| compound | symmetry | case | method | result |
|---|---|---|---|---|
| ZnMoO4 | C2/c | - | r2SCAN+rVV10 | reciprocal of the direction-averaged inverse hole effective mass 1.431 m0 |
| Ti$_2$CN | C2/m, monoclinic | [100] axis strained uniaxially by -1.5% | GGA-PBEsol | mean atomic volume 9.5 A^3/atom |